First-principles data

monoclinic Pt₈WV₂ [C2/m, monoclinic] by DFT-r2SCAN => average Bader volume per V atom 9.3 Å^3, average Bader volume per W atom 12.5 Å^3, average Bader volume per Pt atom 16.7 Å^3
monoclinic Mo₅Sc [C2/m, monoclinic] by DFT-r2SCAN => average Bader volume per Sc atom 10.2 Å^3, average Bader volume per Mo atom 17.5 Å^3
hexagonal Ta₃SeI₇ [P6₃mc, hexagonal] by r²SCAN+rVV10 => average Bader volume per Ta atom 15.6 Å^3, average Bader volume per Se atom 28.7 Å^3, average Bader volume per I atom 37.9 Å^3
orthorhombic RhLa [Cmcm, orthorhombic] by DFT-r2SCAN => average Bader volume per La atom 22.2 Å^3, average Bader volume per Rh atom 25.0 Å^3
hexagonal SnNb₃B₂ [P6₃/mmc, hexagonal] by DFT-r2SCAN => average Bader volume per Nb atom 13.8 Å^3, average Bader volume per Sn atom 24.1 Å^3, average Bader volume per B atom 12.3 Å^3
hexagonal Zn₃RuSc₁₀ [P6₃/mmc, hexagonal] by DFT-r2SCAN => average Bader volume per Sc atom 15.7 Å^3, average Bader volume per Ru atom 35.6 Å^3, average Bader volume per Zn atom 30.2 Å^3
tetragonal AuAg₄Pd₄ [I4/mmm, tetragonal] by DFT-r2SCAN => average Bader volume per Pd atom 16.2 Å^3, average Bader volume per Ag atom 15.5 Å^3, average Bader volume per Au atom 18.6 Å^3
rhombohedral CrAg₃F₆ [R3̄c, rhombohedral] by r²SCAN+U => average Bader volume per Ag atom 19.1 Å^3, average Bader volume per Cr atom 7.4 Å^3, average Bader volume per F atom 13.1 Å^3
monoclinic Pd₁₇La₇P₁₂ [C2/m, monoclinic] by DFT-r2SCAN => average Bader volume per La atom 20.3 Å^3, average Bader volume per Pd atom 17.3 Å^3, average Bader volume per P atom 17.2 Å^3
rhombohedral NpY₃Rb₃Se₈ [R3̄m, rhombohedral] by r²SCAN+rVV10 => average Bader volume per Rb atom 28.8 Å^3, average Bader volume per Y atom 15.3 Å^3, average Bader volume per Np atom 20.3 Å^3, average Bader volume per Se atom 39.0 Å^3
orthorhombic IrLuGe [Pnma, orthorhombic] by DFT-r2SCAN => average Bader volume per Lu atom 13.8 Å^3, average Bader volume per Ir atom 23.2 Å^3, average Bader volume per Ge atom 16.3 Å^3
triclinic C₈H₇O₉Tb [P1̄, triclinic] by r²SCAN+rVV10 => average Bader volume per Tb atom 13.2 Å^3, average Bader volume per H atom 4.0 Å^3, average Bader volume per C atom 6.2 Å^3, average Bader volume per O atom 15.0 Å^3
Sc3MgRu2 [P4/mmm] by DFT-r2SCAN => average Bader volume per Sc atom 11.8 Å^3, average Bader volume per Mg atom 22.6 Å^3, average Bader volume per Ru atom 27.6 Å^3
orthorhombic Au₇Pd₅Ca [Imm2, orthorhombic] by DFT-r2SCAN => average Bader volume per Ca atom 13.6 Å^3, average Bader volume per Pd atom 15.8 Å^3, average Bader volume per Au atom 19.9 Å^3
monoclinic PdCdCl₄ [P2₁/c, monoclinic] by r²SCAN+rVV10 => average Bader volume per Cd atom 16.4 Å^3, average Bader volume per Pd atom 16.9 Å^3, average Bader volume per Cl atom 26.6 Å^3
orthorhombic AgKRb₂Cl₄ [Cmcm, orthorhombic] by r²SCAN+rVV10 => average Bader volume per Rb atom 27.2 Å^3, average Bader volume per K atom 23.5 Å^3, average Bader volume per Ag atom 23.8 Å^3, average Bader volume per Cl atom 36.9 Å^3
Ni3Sn-type Ni₃Zr by DFT-r2SCAN => average Bader volume per Zr atom 12.3 Å^3, average Bader volume per Ni atom 13.0 Å^3
monoclinic HgHo₂O₄ [C2/m, monoclinic] by DFT-r2SCAN => average Bader volume per Ho atom 13.0 Å^3, average Bader volume per Hg atom 21.8 Å^3, average Bader volume per O atom 13.5 Å^3
monoclinic C₁₄H₁₆N₂O₂ [P2₁, monoclinic] by r²SCAN+rVV10 => average Bader volume per C atom 9.1 Å^3, average Bader volume per H atom 6.6 Å^3, average Bader volume per O atom 17.0 Å^3, average Bader volume per N atom 13.2 Å^3
orthorhombic In₂Au₃Sb [Cmcm, orthorhombic] by DFT-r2SCAN => average Bader volume per Au atom 23.8 Å^3, average Bader volume per In atom 20.3 Å^3, average Bader volume per Sb atom 24.5 Å^3
monoclinic Ag₄Mg₇Sr₃ [C2/m, monoclinic] by DFT-r2SCAN => average Bader volume per Sr atom 21.6 Å^3, average Bader volume per Mg atom 14.3 Å^3, average Bader volume per Ag atom 48.4 Å^3
hexagonal In₃RuY₁₀ [P6₃/mmc, hexagonal] by DFT-r2SCAN => average Bader volume per Y atom 22.9 Å^3, average Bader volume per Ru atom 40.8 Å^3, average Bader volume per In atom 41.2 Å^3
tetragonal CdPbSrCl₆ [P4₂nm, tetragonal] by r²SCAN+rVV10 => average Bader volume per Sr atom 19.0 Å^3, average Bader volume per Pb atom 24.5 Å^3, average Bader volume per Cd atom 16.0 Å^3, average Bader volume per Cl atom 34.8 Å^3
cubic ordered Ba₀.₅Sr₀.₅Pt₂ [F4̄3m, cubic] by DFT-r2SCAN => average Bader volume per Ba atom 21.6 Å^3, average Bader volume per Sr atom 16.6 Å^3, average Bader volume per Pt atom 21.3 Å^3